Calculated properties

Fe2PbSn [Imm2]
functional: r2SCAN
magnetic moment: 1.27 μ_B/atom

As2GeO8Sr [C2/m]
functional: MACE-MPA-0 (machine-learned potential)
E_form: -1.86 eV/atom

MgZn6Zr [P4/mmm]
functional: HSE06
remark: doubtful: it includes the strain energy of another functional's geometry
E_form: -0.12 eV/atom

MgO8Y4Zn [F-43m]
functional: PBEsol
speed of sound (longitudinal, polycrystalline): 6.599 km/s
vt (polycrystal): 3.616 km/s
Debye temperature derived from elastic moduli: 497.0 K

GeSe2SiTh2 [Immm]
functional: r2SCAN
atomic volume: 24.0 Å³ per atom

N3Ti5W [P3m1]
functional: MACE-MPA-0 (machine-learned potential)
remark: without LO-TO splitting
maximum zone-center phonon frequency (no LO-TO splitting): 506 1/cm

GePb5Sn2 [Pm]
functional: HISS
electronic density of states near the Fermi level (within about 0.2 eV): 0.121 states/eV per atom

Nb2O6TaW [R3]
functional: r2SCAN
electronic density of states near the Fermi level (within about 0.4 eV): 0.568 states/eV per atom
Γ-point frequency of the computational cell's topmost phonon branch: 595.2 1/cm